Simulation summary

Calculations on the reaction SiH2I2* → SiHI2* + H* on Si-terminated tetragonal WSi2(112) precovered with 6.4 CH per nm² (1.24 nm² cell) with harmonic transition-state theory on RPBE//rev-vdW-DF2 (remark: the surface itself rearranges; the layer rearranges into a higher form than its reference, and a lower one may exist; the saddle is mainly another motion than the bond's breaking; the reactant is unbound in this method, so this means little) yield a lg(k_fwd/s⁻¹) at 200 °C of 5.1, a lg(k_fwd/s⁻¹) at 300 °C of 6.3 and a lg(k_fwd/s⁻¹) at 400 °C of 7.1.

Calculations on the reaction Ir(cyclo[C(CH₂)CHCHCHCH])* → Ir* + cyclo[C(CH₂)CHCHCHCH]* on Ir(211) precovered with 3.7 O per nm² (simulation cell of 1.09 nm² in the surface plane) with harmonic transition-state theory on optB88-vdW//rev-vdW-DF2 (remark: the same calculation in rev-vdW-DF2 missed its lab check on clean surfaces' barriers; the barrier may be far too high, as the path may not begin at the reactant's lowest pose; the layer rearranges into a higher form than its reference, and a lower one may exist; DFT didn't follow the whole path) yield a lg(k_fwd/s⁻¹) at 200 °C of -6.4, a lg(k_fwd/s⁻¹) at 300 °C of -3.1, a lg(k_fwd/s⁻¹) at 400 °C of -0.8 and a base-10 logarithm of the per-site reverse rate constant in s⁻¹ at 300 °C and unit coverages of 1.5.

Calculations on the reaction Hf(NH2)CpCl* → HfCp(NH)Cl* + H* on Hf/N-terminated HfN(100) with harmonic transition-state theory on r2SCAN+rVV10//rev-vdW-DF2 (remark: the same calculation in rev-vdW-DF2 missed its lab check on barriers; the barrier may be too low, as DFT didn't follow the whole path) yield a lg(k_fwd/s⁻¹) at 200 °C of 4.1, a lg(k_fwd/s⁻¹) at 300 °C of 5.7, a lg(k_fwd/s⁻¹) at 400 °C of 6.8 and a base-10 logarithm of the per-site reverse rate constant in s⁻¹ at 300 °C and unit coverages of -0.6.

With harmonic transition-state theory on r2SCAN+rVV10//rev-vdW-DF2, we obtain for the reaction Ru(acac)2(CO)2* → Ru(acac)2(CO)* + CO* on Ru(0001) precovered with 5.0 O per nm² (1.59 nm² cell, acac: acetylacetonate) (remark: the same calculation in rev-vdW-DF2 missed its lab check on clean surfaces' barriers; may be too fast, as any rise to the separated fragments isn't counted) a lg(k_fwd/s⁻¹) at 200 °C of 8.4, a lg(k_fwd/s⁻¹) at 300 °C of 9.2 and a lg(k_fwd/s⁻¹) at 400 °C of 9.7.